Relaxed structures from a DFT study of Ga on Al's site next to Si on Al's site in AlN (P63mc)

They can include metastable forms, forms that only their symmetry keeps from distorting, and reference structures, such as a clean host or a free molecule. Many lattices were held, and may come from another functional. Learned potentials proposed many of the starting structures, and made any amorphous part.

A supercell with the defect (34 Al, 1 Ga, 36 N and 1 Si atoms, charge -1), relaxed in r2SCAN:
72
Lattice="-7.7678 -2.6908 -4.9789 7.7678 2.6908 -4.9789 4.6607 -8.0725 4.9789" pbc="T T T"
N -1.535 -0.877 -8.052
N 1.596 -0.919 -8.116
Al 0 -1.808 -7.458
Al -3.078 -1.717 -7.343
N 2.836 -1.949 -5.935
N 1.567 -4.514 -5.56
N 4.653 -4.479 -5.57
N -0.035 -1.793 -5.563
N 4.66 0.907 -5.612
N -1.445 -4.559 -5.442
N -3.123 -1.658 -5.441
Al -3.103 -3.583 -5.293
Al 1.548 -6.293 -4.964
Al 4.654 -6.275 -4.981
Al 3.109 -3.561 -4.997
Al 1.563 -0.919 -5.005
Al 6.191 1.771 -4.981
Al 0.034 -3.59 -4.943
Ga 4.479 -1.017 -4.884
Al -1.548 -0.867 -4.931
N -1.56 -6.308 -3.058
N 1.546 -6.281 -3.063
N 4.67 -6.281 -3.08
N 7.741 -6.27 -3.054
N -4.651 -6.229 -3.141
N -3.232 -3.659 -3.131
N -0.009 -3.577 -3.059
N 3.099 -3.602 -3.09
N 6.226 -3.572 -3.062
N 1.542 -0.895 -3.097
N 7.79 -0.901 -3.078
N -1.554 -0.908 -3.049
Si -4.711 -4.513 -2.629
Al 3.207 -1.737 -2.608
Al -3.107 -7.171 -2.484
Al -0.007 -7.175 -2.461
Al 3.112 -7.161 -2.482
Al 6.217 -7.18 -2.484
Al -1.595 -4.49 -2.528
Al 1.544 -4.479 -2.48
Al 4.664 -4.472 -2.499
Al 7.77 -4.487 -2.463
Al -3.135 -1.831 -2.518
Al 0.005 -1.795 -2.474
Al 9.334 -1.78 -2.476
Al 6.291 -1.809 -2.367
N 4.788 -0.82 -2.302
N -1.561 -9.855 -0.599
N -0.022 -7.154 -0.565
N 3.112 -7.155 -0.581
N 6.208 -7.189 -0.591
N -1.532 -4.49 -0.647
N 1.543 -4.498 -0.586
N 4.672 -4.489 -0.6
N 7.776 -4.522 -0.57
N 10.875 -4.489 -0.575
N -0.017 -1.794 -0.58
N 3.034 -1.832 -0.617
Al 3.1 -3.585 -0.07
Al 1.548 -0.903 -0.063
Al -0.032 -8.933 0.042
Al 1.545 -6.278 0.01
Al 4.664 -6.275 0
Al 7.791 -6.324 0.011
Al -1.574 -6.232 0.01
Al -0.023 -3.593 -0.011
Al 6.236 -3.629 0.038
N 1.562 -6.273 1.915
N 4.651 -6.273 1.903
N 7.785 -6.28 1.918
Al 3.104 -7.188 2.511
Al 6.223 -7.18 2.48

A supercell with the defect (34 Al, 1 Ga, 36 N and 1 Si atoms, charge -1), relaxed in HSE06:
72
Lattice="-7.7678 -2.6908 -4.9789 7.7678 2.6908 -4.9789 4.6607 -8.0725 4.9789" pbc="T T T"
N -1.535 -0.877 -8.052
N 1.598 -0.921 -8.115
Al 0 -1.808 -7.458
Al -3.079 -1.717 -7.342
N 2.841 -1.946 -5.937
N 1.568 -4.513 -5.56
N 4.653 -4.479 -5.569
N -0.034 -1.793 -5.563
N 4.661 0.903 -5.613
N -1.444 -4.56 -5.44
N -3.124 -1.657 -5.438
Al -3.103 -3.583 -5.291
Al 1.547 -6.292 -4.965
Al 4.653 -6.275 -4.981
Al 3.109 -3.56 -4.997
Al 1.564 -0.92 -5.005
Al 6.19 1.772 -4.983
Al 0.034 -3.589 -4.943
Ga 4.484 -1.013 -4.895
Al -1.548 -0.867 -4.931
N -1.56 -6.309 -3.057
N 1.546 -6.281 -3.063
N 4.67 -6.282 -3.08
N 7.74 -6.27 -3.053
N -4.651 -6.226 -3.14
N -3.233 -3.66 -3.131
N -0.009 -3.577 -3.059
N 3.098 -3.602 -3.089
N 6.226 -3.572 -3.062
N 1.541 -0.896 -3.096
N 7.789 -0.901 -3.078
N -1.554 -0.908 -3.048
Si -4.711 -4.513 -2.633
Al 3.209 -1.736 -2.61
Al -3.107 -7.171 -2.484
Al -0.007 -7.176 -2.46
Al 3.111 -7.162 -2.482
Al 6.217 -7.18 -2.484
Al -1.596 -4.49 -2.53
Al 1.544 -4.479 -2.48
Al 4.664 -4.472 -2.5
Al 7.77 -4.487 -2.463
Al -3.135 -1.832 -2.52
Al 0.006 -1.795 -2.474
Al 9.334 -1.779 -2.476
Al 6.29 -1.809 -2.366
N 4.788 -0.82 -2.296
N -1.562 -9.855 -0.599
N -0.023 -7.153 -0.565
N 3.112 -7.155 -0.581
N 6.208 -7.19 -0.59
N -1.536 -4.487 -0.647
N 1.543 -4.499 -0.585
N 4.672 -4.49 -0.599
N 7.777 -4.523 -0.569
N 10.874 -4.489 -0.575
N -0.018 -1.794 -0.58
N 3.034 -1.832 -0.616
Al 3.1 -3.584 -0.07
Al 1.548 -0.904 -0.064
Al -0.032 -8.932 0.042
Al 1.544 -6.279 0.01
Al 4.664 -6.276 0
Al 7.792 -6.325 0.011
Al -1.575 -6.231 0.01
Al -0.023 -3.594 -0.013
Al 6.236 -3.63 0.039
N 1.563 -6.272 1.915
N 4.651 -6.272 1.904
N 7.786 -6.28 1.918
Al 3.104 -7.188 2.511
Al 6.223 -7.181 2.479

A supercell with the defect (34 Al, 1 Ga, 36 N and 1 Si atoms, charge -1), relaxed in PBEsol:
72
Lattice="-7.7678 -2.6908 -4.9789 7.7678 2.6908 -4.9789 4.6607 -8.0725 4.9789" pbc="T T T"
N -1.534 -0.877 -8.052
N 1.595 -0.916 -8.117
Al 0.004 -1.806 -7.458
Al -3.079 -1.714 -7.347
N 2.842 -1.946 -5.936
N 1.571 -4.512 -5.558
N 4.653 -4.48 -5.568
N -0.031 -1.79 -5.562
N 4.661 0.894 -5.611
N -1.445 -4.558 -5.441
N -3.124 -1.66 -5.44
Al -3.102 -3.582 -5.277
Al 1.547 -6.293 -4.965
Al 4.653 -6.276 -4.982
Al 3.113 -3.556 -4.994
Al 1.569 -0.918 -5.002
Al 6.189 1.77 -4.982
Al 0.038 -3.587 -4.945
Ga 4.485 -1.015 -4.875
Al -1.546 -0.866 -4.933
N -1.562 -6.308 -3.056
N 1.545 -6.281 -3.063
N 4.67 -6.281 -3.08
N 7.741 -6.271 -3.052
N -4.648 -6.231 -3.143
N -3.231 -3.659 -3.148
N -0.01 -3.576 -3.059
N 3.097 -3.6 -3.086
N 6.228 -3.573 -3.064
N 1.543 -0.897 -3.093
N 7.791 -0.9 -3.079
N -1.554 -0.91 -3.048
Si -4.711 -4.513 -2.638
Al 3.199 -1.742 -2.595
Al -3.109 -7.172 -2.483
Al -0.008 -7.175 -2.461
Al 3.111 -7.161 -2.483
Al 6.216 -7.181 -2.483
Al -1.597 -4.487 -2.533
Al 1.541 -4.48 -2.48
Al 4.665 -4.473 -2.502
Al 7.772 -4.488 -2.464
Al -3.135 -1.835 -2.521
Al 0.005 -1.794 -2.473
Al 9.337 -1.777 -2.475
Al 6.292 -1.811 -2.371
N 4.783 -0.823 -2.309
N -1.561 -9.853 -0.601
N -0.025 -7.152 -0.565
N 3.111 -7.154 -0.581
N 6.207 -7.189 -0.589
N -1.54 -4.482 -0.648
N 1.541 -4.5 -0.585
N 4.674 -4.49 -0.602
N 7.777 -4.525 -0.569
N 10.873 -4.491 -0.574
N -0.018 -1.793 -0.579
N 3.034 -1.832 -0.615
Al 3.1 -3.589 -0.072
Al 1.546 -0.9 -0.065
Al -0.034 -8.931 0.042
Al 1.543 -6.28 0.011
Al 4.664 -6.275 0
Al 7.792 -6.328 0.01
Al -1.578 -6.228 0.008
Al -0.024 -3.593 -0.012
Al 6.237 -3.631 0.038
N 1.563 -6.271 1.916
N 4.65 -6.274 1.904
N 7.785 -6.278 1.916
Al 3.104 -7.189 2.511
Al 6.223 -7.179 2.478

A supercell with the defect (34 Al, 1 Ga, 36 N and 1 Si atoms, charge -1), relaxed in RPBE:
72
Lattice="-7.7678 -2.6908 -4.9789 7.7678 2.6908 -4.9789 4.6607 -8.0725 4.9789" pbc="T T T"
N -1.53 -0.875 -8.051
N 1.594 -0.912 -8.123
Al 0.007 -1.805 -7.456
Al -3.077 -1.71 -7.348
N 2.817 -1.959 -5.947
N 1.57 -4.515 -5.555
N 4.652 -4.479 -5.568
N -0.036 -1.79 -5.559
N 4.663 0.898 -5.605
N -1.448 -4.556 -5.442
N -3.125 -1.663 -5.441
Al -3.101 -3.582 -5.28
Al 1.547 -6.295 -4.964
Al 4.653 -6.275 -4.982
Al 3.112 -3.554 -4.991
Al 1.567 -0.919 -5.001
Al 6.192 1.771 -4.98
Al 0.037 -3.586 -4.945
Ga 4.48 -1.021 -4.857
Al -1.548 -0.866 -4.931
N -1.561 -6.307 -3.055
N 1.545 -6.283 -3.061
N 4.671 -6.28 -3.08
N -4.646 -6.233 -3.15
N -3.231 -3.659 -3.145
N -0.012 -3.577 -3.058
N 3.096 -3.603 -3.083
N 6.228 -3.572 -3.063
N 1.54 -0.897 -3.092
N 7.795 -0.899 -3.077
N 7.742 -6.271 -3.05
N -1.558 -0.91 -3.045
Si -4.714 -4.514 -2.641
Al 3.199 -1.743 -2.604
Al -3.109 -7.171 -2.484
Al -0.008 -7.175 -2.459
Al 3.112 -7.16 -2.482
Al 6.216 -7.181 -2.484
Al -1.599 -4.487 -2.529
Al 1.54 -4.482 -2.48
Al 4.666 -4.473 -2.502
Al 7.772 -4.487 -2.463
Al -3.136 -1.837 -2.515
Al 0.003 -1.795 -2.473
Al 9.34 -1.775 -2.472
Al 6.298 -1.811 -2.372
N 4.79 -0.82 -2.338
N -1.561 -9.851 -0.601
N -0.024 -7.153 -0.563
N 3.111 -7.154 -0.58
N 6.207 -7.19 -0.589
N -1.534 -4.483 -0.643
N 1.543 -4.499 -0.585
N 4.676 -4.49 -0.602
N 7.777 -4.525 -0.569
N 10.875 -4.491 -0.573
N -0.017 -1.794 -0.579
N 3.039 -1.83 -0.621
Al 3.103 -3.588 -0.077
Al 1.547 -0.899 -0.07
Al -0.034 -8.932 0.043
Al 1.544 -6.278 0.012
Al 4.664 -6.276 0
Al 7.791 -6.327 0.01
Al -1.577 -6.229 0.009
Al -0.02 -3.592 -0.01
Al 6.237 -3.63 0.038
N 1.564 -6.27 1.918
N 4.65 -6.274 1.904
N 7.785 -6.279 1.916
Al 3.103 -7.189 2.512
Al 6.222 -7.179 2.478
